Calculated properties

crystal, method, shortest C–Ir bond length between adsorbate and surface [Å], shortest H–Ir bond length between adsorbate and surface [Å], d_max(C-H) within the adsorbate [Å], maximum C–C bond distance in the adsorbate [Å]
cyclo[CH2CH2CH2CH2CH2CH2CH2CH] adsorbed on Ir(211), rev-vdW-DF2, 2.09, 1.86, 1.21, 1.55